First-principles data

amorphous GeO$_{2}$ network, one H2 molecule, at rest in the lowest-energy site of one cell, centered 3.01 Å from the nearest atom of the pristine glass, shortest contact H–O 2.75 Å | r2SCAN+rVV10 (remark: a learned potential made the glass) | ω$_{harm}$ of the guest (highest mode, fixed host) 4330 cm^-1 | guest harm. vib. freq. (2nd highest, glass fixed) 320 cm^-1 | harmonic wavenumber ν̃ of the 3rd highest guest mode in a rigid glass matrix 260 cm^-1 | 4th highest harmonic frequency of the guest (host atoms fixed) 210 cm^-1 | 5th highest harmonic frequency of the guest (host atoms fixed) 130 cm^-1
Si$_{36}$O$_{75}$H$_{6}$ model of amorphous SiO$_{2}$ with a 1:6 OH-to-Si ratio, one Cl2 molecule, at the top of the barrier in one periodic cell's bottleneck, closest contact 2.75 Å between Cl of the gas and H of the glass, opening centred 2.2 Å from the nearest atom of the undisturbed structure | r2SCAN+rVV10 (remark: the glass is a bond-switching model) | ω$_{harm}$ of the guest (highest mode, fixed host) 550 cm^-1 | guest harm. vib. freq. (2nd highest, glass fixed) 190 cm^-1 | harmonic wavenumber ν̃ of the 3rd highest guest mode in a rigid glass matrix 170 cm^-1 | 4th highest harmonic frequency of the guest (host atoms fixed) 130 cm^-1 | 5th highest harmonic frequency of the guest (host atoms fixed) 110 cm^-1
amorphous ZrSiO$_{4}$ network, one Ar atom, at rest in the lowest-energy site of one cell, centered 2.42 Å from the nearest atom of the pristine glass, shortest contact Ar–O 2.65 Å | r2SCAN+rVV10 (remark: a learned potential made the glass) | ω$_{harm}$ of the guest (highest mode, fixed host) 210 cm^-1 | guest harm. vib. freq. (2nd highest, glass fixed) 150 cm^-1 | harmonic wavenumber ν̃ of the 3rd highest guest mode in a rigid glass matrix 100 cm^-1
amorphous MgAl$_{2}$O$_{4}$ network, one Ar atom, at one cell's bottleneck, in a ring of 4 Al, 1 Mg and 5 O atoms, centred 1.36 Å from the nearest atom of the undisturbed glass, closest contact Ar to O 2.37 Å, at the transition state | r2SCAN+rVV10 (remark: a learned potential made the glass; bonds of the glass change; a lower path may be missing) | ω$_{harm}$ of the guest (highest mode, fixed host) 370 cm^-1 | guest harm. vib. freq. (2nd highest, glass fixed) 240 cm^-1
amorphous SnO2, one Ne atom, at one cell's bottleneck, in a ring of 5 Sn and 5 O atoms, centred 1.67 Å from the nearest atom of the undisturbed glass, closest contact Ne to O 2.22 Å, at the transition state | r2SCAN+rVV10 (remark: a learned potential made the glass) | ω$_{harm}$ of the guest (highest mode, fixed host) 400 cm^-1 | guest harm. vib. freq. (2nd highest, glass fixed) 270 cm^-1
amorphous GeS2, one NH3 molecule, at one cell's lowest site, centred 2.81 Å from the nearest atom of the undisturbed glass, closest contact N to Ge 2.00 Å, at rest | r2SCAN+rVV10 (remark: a learned potential made the glass; bonds of the glass change) | ω$_{harm}$ of the guest (highest mode, fixed host) 3420 cm^-1 | guest harm. vib. freq. (2nd highest, glass fixed) 3350 cm^-1 | harmonic wavenumber ν̃ of the 3rd highest guest mode in a rigid glass matrix 3160 cm^-1 | 4th highest harmonic frequency of the guest (host atoms fixed) 1600 cm^-1 | 5th highest harmonic frequency of the guest (host atoms fixed) 1570 cm^-1 | 6th highest harmonic frequency of the guest (host atoms fixed) 1320 cm^-1
amorphous LaAlO$_{3}$ network, one Ar atom, at one cell's bottleneck, in a ring of 1 Al, 4 La and 5 O atoms, centred 1.65 Å from the nearest atom of the undisturbed glass, closest contact Ar to O 2.60 Å, at the transition state | r2SCAN+rVV10 (remark: a learned potential made the glass; bonds of the glass change) | ω$_{harm}$ of the guest (highest mode, fixed host) 250 cm^-1 | guest harm. vib. freq. (2nd highest, glass fixed) 170 cm^-1
hydrogenated amorphous silicon, with 10% H (modelled as H12Si108), one CH4 molecule, at one cell's bottleneck, in a ring of 10 Si atoms, centred 2.05 Å from the nearest atom of the undisturbed glass, closest contact H to Si 1.78 Å, at the transition state | r2SCAN+rVV10 (remark: a learned potential made the glass; bonds of the glass change; a lower path may be missing) | 7th highest harmonic frequency of the guest (host atoms fixed) 1330 cm^-1 | 8th highest harmonic frequency of the guest (host atoms fixed) 1210 cm^-1 | 9th highest harmonic frequency of the guest (host atoms fixed) 1170 cm^-1 | 10th highest harmonic frequency of the guest (host atoms fixed) 700 cm^-1 | 11th highest harmonic frequency of the guest (host atoms fixed) 570 cm^-1 | 12th highest harmonic frequency of the guest (host atoms fixed) 430 cm^-1
amorphous InGaZnO$_{4}$ network, one Kr atom, at the top of the barrier in one periodic cell's bottleneck, closest contact 2.53 Å between Kr of the gas and Zn of the glass, opening centred 0.84 Å from the nearest atom of the undisturbed structure | r2SCAN+rVV10 (remark: a learned potential made the glass; bonds of the glass change; the gas only turns or shifts at the saddle; one of the path's saddles is unconfirmed, so the barrier may be too low; a lower path may be missing) | ω$_{harm}$ of the guest (highest mode, fixed host) 200 cm^-1 | guest harm. vib. freq. (2nd highest, glass fixed) 140 cm^-1
amorphous CaMgSi$_{2}$O$_{6}$ network, one H2O molecule, at one cell's bottleneck, in a ring of 3 Mg, 2 Si and 5 O atoms, centred 1.52 Å from the nearest atom of the undisturbed glass, closest contact H to O 1.54 Å, at the transition state | r2SCAN+rVV10 (remark: a learned potential made the glass; bonds of the glass change; for the intact gas, which may also react with the glass; one of the path's saddles is unconfirmed, so the barrier may be too low; a lower path may be missing) | 7th highest harmonic frequency of the guest (host atoms fixed) 400 cm^-1 | 8th highest harmonic frequency of the guest (host atoms fixed) 380 cm^-1